{"compound": "La3ZnAl2", "space_group": "No. 123", "method": "r2SCAN", "width of hyperbolic range [eV]": 0.00, "mean interband ε2 from 800 to 2500 nm": 33}